Computed values

Q: What does r2SCAN meta-GGA give for U2Nb (space group P6/mmm)?
A: The volume is 19.0 Å³/atom.

Q: What does DFT (PBEsol) give for Pt3Al5 (space group Cmmm)?
A: The heat of formation is -0.75 eV/atom.

Task: estimate the HSE06 hybrid DFT result for Ba2AlSnAs (space group P21/m) (lattice parameters set to Ba2GaSnAs values).
Answer: theoretical electronic band gap 0.46 eV

Q: What does HSEsol give for BaAl2Ti2O8 (space group P-3) (remark: doubtful)?
A: The me* is 0.65 m0.

Task: estimate the DFT (PBEsol) result for BaPb2Ta2O8 (space group R3m).
Answer: volume 16.7 Å³/atom

Q: What does HSE06+D3 give for Xe (space group Fm-3m)?
A: The lattice parameter a is 6.615 Å, the density ρ is 3.012 g cm⁻³, the average nearest-neighbor distance is 4.678 Å and the shortest distance between xenon and a neighbouring atom is 4.678 Å.
Experiment gives it a = 6.24 Å (fcc, 88 K). Experiment gives Xe (fcc, Fm-3m) a density of 3.77 g/cm³.

Q: What does r2SCAN meta-GGA give for CsGeO (space group I4/mmm)?
A: The density ρ is 3.897 g cm⁻³, the average nearest-neighbor distance is 2.197 Å, the lattice parameter a is 4.382 Å, the cell parameter along the c axis is 19.66 Å and the mean Cs-site bond distance (CN = 5) is 3.114 Å.

Task: estimate the DFT (PBEsol) result for Mg3Cu3Bi4 (space group P-43m).
Answer: theoretical electronic band gap 0.00 eV

Q: What does DFT-LDA give for K4NaLiB2P4 (space group Cm)?
A: The volume is 23.8 Å³/atom.

Q: What does PBEsol+DMFT give for B2 NiAl (space group Pm-3m)?
A: The maximum dynamically screened moment of a d shell in the paramagnetic state is 0.037 Bohr magnetons, the highest instantaneous on-site magnetic moment of the d electrons is 0.929 Bohr magnetons and the quasiparticle mass enhancement 1/Z is 1.153.

Task: estimate the r2SCAN+D3(BJ) result for ZrPtSe3Te (space group Cm).
Answer: shortest bond length from Se to its first coordination sphere 2.531 Å and maximum first-shell Se–neighbour separation r_max 2.792 Å

Q: What does GAM give for ScFeCo (space group Imma) (remark: doubtful: it includes the strain energy of another functional's geometry)?
A: The heat of formation is -0.12 eV/atom.